## CrI3, sheet
PBEsol results
average nearest-neighbour interatomic distance: 2.690 Å
geometric thickness (center to center of the outermost atoms): 3.082 Å
lattice constant a: 6.821 Å
⟨d⟩ from the I site to its 2 NNs: 2.690 Å

## ordered Cd0.5Zn0.5S (space group R3m, no. 160), applied [11-20]–[1-100] shear of +2.25%
PBE results
average nearest-neighbour interatomic distance: 2.406 Å
shortest bond length from Zn to its first coordination sphere: 2.346 Å
distance from Zn to its farthest first-shell neighbor: 2.436 Å

## BaFe2S3 (space group Cmcm), on the lattice of BaFe2Se3
LDA results
average nearest-neighbour interatomic distance: 2.344 Å
average first-shell bond length around the S site: 2.146 Å

## Y2Al3B3N8 (space group Pm), on the lattice of In2Al3B3N8
r2SCAN results
average nearest-neighbour interatomic distance: 1.716 Å
⟨d⟩ from the Y site to its 4 NNs: 2.149 Å

## Ga2ScYO6 (space group P21/c, no. 14), same cell size and shape as YScAl2O6
PBEsol results
average nearest-neighbour interatomic distance: 1.890 Å
⟨d⟩ from the Ga site to its 4 NNs: 1.878 Å

## Fe5Y (space group P6/mmm, no. 191), -3% biaxial (0001) strain at constant perpendicular cell length
PBEsol results
average nearest-neighbour interatomic distance: 2.436 Å
shortest bond length from Fe to its first coordination sphere: 2.375 Å
distance from Fe to its farthest first-shell neighbor: 2.375 Å

## tetragonal BiOI (space group P4/nmm), +1.6% biaxial strain in the (001) plane, other dimensions held
PBE+D3(BJ) results
average nearest-neighbour interatomic distance: 2.712 Å
shortest bond length from I to its first coordination sphere: 3.398 Å
distance from I to its farthest first-shell neighbor: 4.246 Å

## Zr3CN2 (space group Immm, no. 71), applied [001]–[010] shear of +1.2%
r2SCAN results
average nearest-neighbour interatomic distance: 2.304 Å
shortest bond length from N to its first coordination sphere: 2.309 Å
distance from N to its farthest first-shell neighbor: 2.344 Å